First-principles data

Q: What does r²SCAN+rVV10 give for C16H10O2S (space group P-1, No. 2)?
A: The stiffness coefficient c11 is 23.6 GPa, the stiffness coefficient c12 is 6.7 GPa, the stiffness coefficient c13 is 13.8 GPa, the stiffness coefficient c22 is 30.2 GPa, the stiffness coefficient c23 is 7.8 GPa and the stiffness coefficient c33 is 17.7 GPa.

Q: What does r²SCAN+rVV10 give for Au2InSbSe4 (space group P1, No. 1)?
A: The stiffness coefficient c45 is -1.8 GPa, the stiffness coefficient c46 is 1.5 GPa and the stiffness coefficient c56 is 0.9 GPa.

Task: estimate the r²SCAN+rVV10 result for Nb3Te6V (space group P6_322, No. 182).
Answer: stiffness coefficient c11 136 GPa, stiffness coefficient c12 37.7 GPa, stiffness coefficient c13 39.6 GPa, stiffness coefficient c33 97.1 GPa and stiffness coefficient c44 58.8 GPa

Task: estimate the r2SCAN result for CaIn5La6 (space group Immm, No. 71).
Answer: stiffness coefficient c44 30.0 GPa, stiffness coefficient c55 2.3 GPa and stiffness coefficient c66 33.9 GPa

Task: estimate the r²SCAN+rVV10 result for IrRhSr6 (space group Amm2, No. 38).
Answer: stiffness coefficient c44 14.9 GPa, stiffness coefficient c55 9.4 GPa and stiffness coefficient c66 16.0 GPa

Task: estimate the r2SCAN result for Rh5V4W (space group Pmmm, No. 47).
Answer: stiffness coefficient c11 476 GPa, stiffness coefficient c12 184 GPa, stiffness coefficient c13 90.5 GPa, stiffness coefficient c22 413 GPa, stiffness coefficient c23 178 GPa and stiffness coefficient c33 406 GPa

Task: estimate the r2SCAN result for BClN2Sr2 (space group Pnma, No. 62).
Answer: stiffness coefficient c44 24.0 GPa, stiffness coefficient c55 14.3 GPa and stiffness coefficient c66 23.9 GPa

Task: estimate the r²SCAN+rVV10 result for Ag2GeHgS3Te (space group Cm, No. 8).
Answer: stiffness coefficient c44 20.6 GPa, stiffness coefficient c55 17.0 GPa, stiffness coefficient c66 8.1 GPa, stiffness coefficient c15 0.6 GPa, stiffness coefficient c25 2.3 GPa and stiffness coefficient c35 0.9 GPa

Q: What does r2SCAN give for Sr2Ni3CuGe4 (space group P-4m2)?
A: The stiffness coefficient c11 is 166 GPa, the stiffness coefficient c12 is 40.4 GPa, the stiffness coefficient c13 is 70.9 GPa, the stiffness coefficient c33 is 132 GPa, the stiffness coefficient c44 is 53.7 GPa and the stiffness coefficient c66 is 31.2 GPa.

Q: What does r2SCAN give for Ir3Mg2Sn2 (space group R-3m, No. 166)?
A: The stiffness coefficient c11 is 278 GPa, the stiffness coefficient c12 is 138 GPa, the stiffness coefficient c13 is 75.2 GPa, the stiffness coefficient c33 is 190 GPa, the stiffness coefficient c44 is 51.7 GPa and the stiffness coefficient c14 is 14.8 GPa.

Q: What does r2SCAN give for Pt5Rh7 (space group C2/m, No. 12)?
A: The stiffness coefficient c11 is 411 GPa, the stiffness coefficient c12 is 215 GPa, the stiffness coefficient c13 is 209 GPa, the stiffness coefficient c22 is 409 GPa, the stiffness coefficient c23 is 217 GPa and the stiffness coefficient c33 is 410 GPa.

Task: estimate the r2SCAN result for Ca2Ga3GePt4 (space group P-4m2, No. 115).
Answer: stiffness coefficient c11 145 GPa, stiffness coefficient c12 96.1 GPa, stiffness coefficient c13 113 GPa, stiffness coefficient c33 166 GPa, stiffness coefficient c44 41.8 GPa and stiffness coefficient c66 38.3 GPa

Task: estimate the r2SCAN result for La3Ni4Sn2 (space group C2/m, No. 12).
Answer: stiffness coefficient c44 35.8 GPa, stiffness coefficient c55 30.9 GPa, stiffness coefficient c66 23.0 GPa, stiffness coefficient c15 -13.3 GPa, stiffness coefficient c25 -1.3 GPa and stiffness coefficient c35 11.7 GPa

Task: estimate the r2SCAN result for Sr3Ga4O9 (space group P-1).
Answer: stiffness coefficient c11 125 GPa, stiffness coefficient c12 53.1 GPa, stiffness coefficient c13 67.3 GPa, stiffness coefficient c22 138 GPa, stiffness coefficient c23 51.5 GPa and stiffness coefficient c33 140 GPa

Task: estimate the r2SCAN result for half-Heusler GdNiSb.
Answer: stiffness coefficient c11 202 GPa, stiffness coefficient c12 42.0 GPa and stiffness coefficient c44 45.4 GPa

Q: What does r2SCAN give for AgCo3Sc4 (space group P4/mmm, No. 123)?
A: The stiffness coefficient c11 is 178 GPa, the stiffness coefficient c12 is 48.1 GPa, the stiffness coefficient c13 is 60.0 GPa, the stiffness coefficient c33 is 156 GPa, the stiffness coefficient c44 is 52.4 GPa and the stiffness coefficient c66 is 55.1 GPa.

Task: estimate the r2SCAN result for H2O2Zn (space group P2_12_12_1, No. 19).
Answer: stiffness coefficient c11 58.0 GPa, stiffness coefficient c12 30.1 GPa, stiffness coefficient c13 33.9 GPa, stiffness coefficient c22 77.8 GPa, stiffness coefficient c23 41.9 GPa and stiffness coefficient c33 53.9 GPa

Q: What does r²SCAN+U give for hulsite (BFe3O5)?
A: The stiffness coefficient c46 is 2.8 GPa.

Task: estimate the r²SCAN+rVV10 result for C10H11FINO2 (space group P-1, No. 2).
Answer: stiffness coefficient c44 5.9 GPa, stiffness coefficient c55 7.6 GPa, stiffness coefficient c66 10.3 GPa, stiffness coefficient c14 -0.6 GPa, stiffness coefficient c15 2.6 GPa and stiffness coefficient c16 7.8 GPa

Task: estimate the r2SCAN result for IrRuScSn (space group F-43m, No. 216).
Answer: stiffness coefficient c11 330 GPa, stiffness coefficient c12 132 GPa and stiffness coefficient c44 116 GPa

Task: estimate the r2SCAN result for Au2Cu4Pd3 (space group C2/m, No. 12).
Answer: stiffness coefficient c44 67.4 GPa, stiffness coefficient c55 41.3 GPa, stiffness coefficient c66 75.5 GPa, stiffness coefficient c15 29.9 GPa, stiffness coefficient c25 -5.2 GPa and stiffness coefficient c35 -17.5 GPa

Q: What does r2SCAN give for MoPt5 (space group Cmmm, No. 65)?
A: The stiffness coefficient c11 is 370 GPa, the stiffness coefficient c12 is 225 GPa, the stiffness coefficient c13 is 219 GPa, the stiffness coefficient c22 is 367 GPa, the stiffness coefficient c23 is 224 GPa and the stiffness coefficient c33 is 364 GPa.

Task: estimate the r²SCAN+U+rVV10 result for FeWCl5 (space group C2/c).
Answer: stiffness coefficient c44 6.0 GPa, stiffness coefficient c55 6.8 GPa, stiffness coefficient c66 5.2 GPa, stiffness coefficient c15 -1.1 GPa, stiffness coefficient c25 0.8 GPa and stiffness coefficient c35 0.1 GPa

Q: What does r²SCAN+rVV10 give for Na5H29I2O24 (space group P-1)?
A: The stiffness coefficient c24 is -1.4 GPa, the stiffness coefficient c25 is -1.8 GPa, the stiffness coefficient c26 is 2.4 GPa, the stiffness coefficient c34 is -2.8 GPa, the stiffness coefficient c35 is -0.7 GPa and the stiffness coefficient c36 is 5.1 GPa.

Task: estimate the r2SCAN result for YScAu2Ge2 (space group P3m1).
Answer: stiffness coefficient c11 193 GPa, stiffness coefficient c12 107 GPa, stiffness coefficient c13 62.2 GPa, stiffness coefficient c33 141 GPa, stiffness coefficient c44 58.0 GPa and stiffness coefficient c14 2.3 GPa

Task: estimate the r2SCAN result for Ge3La2Rh (space group P6/mmm, No. 191).
Answer: stiffness coefficient c11 188 GPa, stiffness coefficient c12 70.7 GPa, stiffness coefficient c13 43.9 GPa, stiffness coefficient c33 127 GPa and stiffness coefficient c44 44.8 GPa

Q: What does r2SCAN give for CrIrRh6 (space group P4/mmm, No. 123)?
A: The stiffness coefficient c11 is 513 GPa, the stiffness coefficient c12 is 110 GPa, the stiffness coefficient c13 is 184 GPa, the stiffness coefficient c33 is 427 GPa, the stiffness coefficient c44 is 198 GPa and the stiffness coefficient c66 is 118 GPa.

Task: estimate the r2SCAN result for Cs2Mo7O22 (space group C2/c, No. 15).
Answer: stiffness coefficient c44 24.2 GPa, stiffness coefficient c55 17.9 GPa, stiffness coefficient c66 19.4 GPa, stiffness coefficient c15 9.8 GPa, stiffness coefficient c25 0.1 GPa and stiffness coefficient c35 18.7 GPa

Task: estimate the r²SCAN+rVV10 result for PtSb2Y5 (space group Pnma, No. 62).
Answer: stiffness coefficient c44 55.5 GPa, stiffness coefficient c55 31.2 GPa and stiffness coefficient c66 46.4 GPa

Q: What does r2SCAN give for AgCu2GaS4 (space group Pmn2_1, No. 31)?
A: The stiffness coefficient c11 is 104 GPa, the stiffness coefficient c12 is 69.0 GPa, the stiffness coefficient c13 is 59.7 GPa, the stiffness coefficient c22 is 97.5 GPa, the stiffness coefficient c23 is 56.8 GPa and the stiffness coefficient c33 is 143 GPa.

Q: What does r2SCAN give for Cu3F12P (space group Im-3m, No. 229)?
A: The stiffness coefficient c11 is 173 GPa, the stiffness coefficient c12 is 45.3 GPa and the stiffness coefficient c44 is 17.6 GPa.

Q: What does r²SCAN+rVV10 give for CrO6Pd2 (space group P-1, No. 2)?
A: The stiffness coefficient c45 is 1.8 GPa, the stiffness coefficient c46 is 1.6 GPa and the stiffness coefficient c56 is 48.4 GPa.